SnSO8Se [P-3] was studied in G0W0 from r2SCAN (with r2SCAN's spin-orbit coupling added), where its smallest direct bandgap in single-shot GW (G₀W₀) with spin–orbit effects equals 5.86 eV and its theoretical G0W0+SOC direct–fundamental gap difference equals 0.14 eV.

Within r²SCAN, Co6GeSi [P-6m2] is found to have a maximum on-site magnetic moment of 1.50 μ_B, a saturation magnetization of 1.10 T, an unsigned degree of spin polarisation at EF of 35 % and an energy by which FM order is favored over the best competing order of 10 meV per magnetic atom.

Within HSEsol, Ba3Ge4S [Pnma] is found to have a theoretical VBM–CBM gap of 1.0 eV.

Within r²SCAN, a neutral vacant N site in Co2Y3B2N3 [I4/mmm] (N-rich growth conditions) is found to have an E_form of 3.4 eV.